Within HSE12, neutral Bᵢ in Y₃GeTe₂ [No. 164] (cell size N_atoms = 24) is found to have a density of states within about 0.4 eV of the Fermi level of 0.295 states/eV per atom. Neutral v_{Ti} in Zr₃TiO [No. 221] (cell size N_atoms = 35) was studied in LDA, where its density of states within about 0.4 eV of the Fermi level equals 0.979 states/eV per atom.